AgZn₂GaS₄ (I4̄2m, no. 121); DFT (PBEsol); atomic volume 20.1 A^3/atom
HgZn4S2Te3 (R3m); DFT (PBEsol); atomic volume 25.5 A^3/atom
Mg2Cd2SeTe3 (Pm); PET-MAD-S 1.6 (machine-learned potential); atomic volume 32.6 A^3/atom
MnCo3Al4 (P4/mmm); DFT (PBEsol); atomic volume 11.5 A^3/atom
Au₂AgZn (R3̄m, no. 166); DFT (r2SCAN); atomic volume 16.7 A^3/atom
Rh₃Sn₄ (R3̄m, no. 166); PET-OMAD-S (machine-learned potential); atomic volume 19.7 A^3/atom
BaPt2Cu3 (P6/mmm); hybrid DFT (HSE06); atomic volume 18.1 A^3/atom
La₂Ni₂Pd₄B (I4/mmm, no. 139); MACE-MPA-0 (machine-learned potential); atomic volume 16.9 A^3/atom
cubic TiAl₃; DFT (r2SCAN); atomic volume 15.5 A^3/atom
FrAgSnCl₄F₂ (C2, no. 5); hybrid DFT (HSE06); atomic volume 31.1 A^3/atom
Zr2TaSnSe8 (Pm); rVV10; atomic volume 25.9 A^3/atom
CsRbK₄O₂Cl₂ (P4/m, no. 83); DFT (r2SCAN); atomic volume 28.9 A^3/atom